Simulation summary

When double perovskite Y₂CoMnO₆ is calculated with HSE, the optical dielectric constant is 5.41, the refractive index is 2.33, the birefringence is 0.061, the normal-incidence reflectance below the band gap is 0.159 and the electronic dipole polarizability is 15.6 Å³ per formula unit.
When Ca2CuRh3O8 (Cm) is calculated with PBEsol+U, the optical dielectric constant is 12.6, the ionic dielectric constant is 4.88, the refractive index is 3.54, the birefringence is 1.839, the normal-incidence reflectance below the band gap is 0.313 and the electronic dipole polarizability is 33.2 Å³ per formula unit.
When vacancy-ordered double perovskite Cs₂TeCl₆ (Fm3̄m) is calculated with HSE, the optical dielectric constant is 3.27, the refractive index is 1.81, the birefringence is 0.000, the normal-incidence reflectance below the band gap is 0.083 and the electronic dipole polarizability is 28.6 Å³ per formula unit.
We ran HSE on tetragonal ZrOTe (P4/nmm) and found that its optical dielectric constant is 9.66, its refractive index is 3.11, its birefringence is 0.694, its normal-incidence reflectance below the band gap is 0.263 and its electronic dipole polarizability is 10.6 Å³ per formula unit.
When hexagonal Sr₄OCl₆ (P6₃mc) is calculated with r²SCAN and r²SCAN+rVV10, the optical dielectric constant is 2.95, the ionic dielectric constant is 4.66, the refractive index is 1.72, the birefringence is 0.009, the normal-incidence reflectance below the band gap is 0.070 and the electronic dipole polarizability is 26.0 Å³ per formula unit.
We ran r²SCAN on gamma-Li₃PS₄ and found that its optical dielectric constant is 3.86, its ionic dielectric constant is 2.47, its refractive index is 1.97, its birefringence is 0.024, its normal-incidence reflectance below the band gap is 0.106 and its electronic dipole polarizability is 18.3 Å³ per formula unit.
We ran HSE on Ba2BiF8 (Imm2) and found that its optical dielectric constant is 2.88, its refractive index is 1.70, its birefringence is 0.118, its normal-incidence reflectance below the band gap is 0.067 and its electronic dipole polarizability is 15.5 Å³ per formula unit.
We ran r²SCAN and r²SCAN+rVV10 on Ba2P2S6 (P21/c) and found that its optical dielectric constant is 4.64, its ionic dielectric constant is 3.87, its refractive index is 2.16, its birefringence is 0.088, its normal-incidence reflectance below the band gap is 0.134 and its electronic dipole polarizability is 33.4 Å³ per formula unit.
When Fe4O(PO4)2 (P21/c) is calculated with r²SCAN+U and HSE06, the optical dielectric constant is 3.28, the ionic dielectric constant is 5.90, the refractive index is 1.81, the birefringence is 0.009, the normal-incidence reflectance below the band gap is 0.083 and the electronic dipole polarizability is 17.4 Å³ per formula unit.
We ran HSE on cubic TlBa₂SbO₆ (Fm3̄m) and found that its optical dielectric constant is 4.61, its refractive index is 2.15, its birefringence is 0.000, its normal-incidence reflectance below the band gap is 0.133 and its electronic dipole polarizability is 19.5 Å³ per formula unit.
We ran r²SCAN on triclinic Hg₂Mo₂O₇ (P1̄) and found that its optical dielectric constant is 5.39, its ionic dielectric constant is 10.2, its refractive index is 2.32, its birefringence is 0.539, its normal-incidence reflectance below the band gap is 0.158 and its electronic dipole polarizability is 23.6 Å³ per formula unit.
We ran HSE on orthorhombic BaGa₂Se₄ (Cccm) and found that its optical dielectric constant is 5.36, its refractive index is 2.31, its birefringence is 0.244, its normal-incidence reflectance below the band gap is 0.157 and its electronic dipole polarizability is 28.3 Å³ per formula unit.
We ran r²SCAN on cubic Si(CN₂)₂ (Pn3̄m) (remark: has imaginary modes) and found that its optical dielectric constant is 2.47, its refractive index is 1.57, its birefringence is 0.000, its normal-incidence reflectance below the band gap is 0.050, its electronic dipole polarizability is 11.5 Å³ per formula unit and its highest infrared-active longitudinal optical mode frequency is 2406 1/cm.
We ran HSE on rhombohedral MgCdSeS (R3m) and found that its optical dielectric constant is 4.78, its refractive index is 2.19, its birefringence is 0.024, its normal-incidence reflectance below the band gap is 0.139 and its electronic dipole polarizability is 13.5 Å³ per formula unit.
When Zn3BeSe4 (I-42m) is calculated with r²SCAN, the optical dielectric constant is 6.18, the ionic dielectric constant is 2.89, the refractive index is 2.49, the birefringence is 0.013, the normal-incidence reflectance below the band gap is 0.182 and the electronic dipole polarizability is 25.7 Å³ per formula unit.
When monoclinic ErO(OH) is calculated with HSE, the optical dielectric constant is 3.34, the refractive index is 1.83, the birefringence is 0.059, the normal-incidence reflectance below the band gap is 0.086 and the electronic dipole polarizability is 4.43 Å³ per formula unit.
When NaSr3Be3(BO3)3F4 (R3m) is calculated with HSE, the optical dielectric constant is 2.43, the refractive index is 1.56, the birefringence is 0.054, the normal-incidence reflectance below the band gap is 0.048 and the electronic dipole polarizability is 20.5 Å³ per formula unit.
When Na2SeO3 (P21/c) is calculated with r²SCAN, the optical dielectric constant is 2.76, the ionic dielectric constant is 3.67, the refractive index is 1.66, the birefringence is 0.103, the normal-incidence reflectance below the band gap is 0.062 and the electronic dipole polarizability is 7.27 Å³ per formula unit.
When monoclinic K₃MoO₃(PO₄) (C2/m) is calculated with r²SCAN, the optical dielectric constant is 2.70, the ionic dielectric constant is 4.92, the refractive index is 1.64, the birefringence is 0.043, the normal-incidence reflectance below the band gap is 0.059 and the electronic dipole polarizability is 15.9 Å³ per formula unit.
We ran r²SCAN on orthorhombic SrZn(CN₂)₂ (Cmcm) (remark: has imaginary modes) and found that its optical dielectric constant is 3.38, its refractive index is 1.84, its birefringence is 0.524, its normal-incidence reflectance below the band gap is 0.087, its electronic dipole polarizability is 12.1 Å³ per formula unit and its highest infrared-active longitudinal optical mode frequency is 2247 1/cm.
When hexagonal Y(OH)₃ is calculated with r²SCAN, the optical dielectric constant is 3.13, the ionic dielectric constant is 16.0, the refractive index is 1.77, the birefringence is 0.057, the normal-incidence reflectance below the band gap is 0.077 and the electronic dipole polarizability is 5.98 Å³ per formula unit.
We ran HSE on TbAgSe2 (I41md) and found that its optical dielectric constant is 7.48, its refractive index is 2.73, its birefringence is 0.137, its normal-incidence reflectance below the band gap is 0.216 and its electronic dipole polarizability is 16.2 Å³ per formula unit.
We ran r²SCAN+U and HSE06 on tetragonal Ba₂NbVO₆ (I4/mmm) and found that its optical dielectric constant is 5.08, its ionic dielectric constant is 29.4, its refractive index is 2.25, its birefringence is 0.039, its normal-incidence reflectance below the band gap is 0.148 and its electronic dipole polarizability is 18.3 Å³ per formula unit.
When Ba3GaN3 (P63/m) is calculated with r²SCAN, the optical dielectric constant is 6.81, the ionic dielectric constant is 12.2, the refractive index is 2.61, the birefringence is 0.549, the normal-incidence reflectance below the band gap is 0.199 and the electronic dipole polarizability is 25.2 Å³ per formula unit.
When orthorhombic BaTm₂ZnO₅ (Pnma) is calculated with HSE, the optical dielectric constant is 3.94, the refractive index is 1.99, the birefringence is 0.013, the normal-incidence reflectance below the band gap is 0.109 and the electronic dipole polarizability is 14.1 Å³ per formula unit.
When RhSnSbO6 (P42nm) is calculated with r²SCAN, the optical dielectric constant is 5.44, the ionic dielectric constant is 5.38, the refractive index is 2.33, the birefringence is 0.236, the normal-incidence reflectance below the band gap is 0.160 and the electronic dipole polarizability is 14.7 Å³ per formula unit.
We ran HSE on monoclinic Ba₂Ir₃O₁₀ (C2/m) and found that its optical dielectric constant is 8.50, its refractive index is 2.91, its birefringence is 0.415, its normal-incidence reflectance below the band gap is 0.239 and its electronic dipole polarizability is 33.3 Å³ per formula unit.
We ran HSE on monoclinic C₁₂H₈Cl₂MnN₄ (P2₁/c) and found that its optical dielectric constant is 2.89, its refractive index is 1.70, its birefringence is 0.292, its normal-incidence reflectance below the band gap is 0.067 and its electronic dipole polarizability is 28.7 Å³ per formula unit.
When tetragonal KAgSe (P4/nmm) is calculated with r²SCAN and r²SCAN+rVV10, the optical dielectric constant is 5.51, the ionic dielectric constant is 6.61, the refractive index is 2.35, the birefringence is 0.252, the normal-incidence reflectance below the band gap is 0.162 and the electronic dipole polarizability is 10.9 Å³ per formula unit.
When Ce(CO3)F (P-62c) is measured, the refractive index is 1.717 (bastnaesite). We ran r²SCAN+U and HSE06 on bastnäsite (Ce(CO₃)F) and found that its optical dielectric constant is 3.09, its ionic dielectric constant is 8.97, its refractive index is 1.76, its birefringence is 0.100, its normal-incidence reflectance below the band gap is 0.076 and its electronic dipole polarizability is 7.01 Å³ per formula unit.
When tetragonal CrGeSbO₆ (P4₂nm) is calculated with HSE, the optical dielectric constant is 4.24, the refractive index is 2.06, the birefringence is 0.130, the normal-incidence reflectance below the band gap is 0.120 and the electronic dipole polarizability is 11.5 Å³ per formula unit.
We ran HSE on La2N2S (C2/c) and found that its optical dielectric constant is 7.74, its refractive index is 2.78, its birefringence is 0.181, its normal-incidence reflectance below the band gap is 0.222 and its electronic dipole polarizability is 15.8 Å³ per formula unit.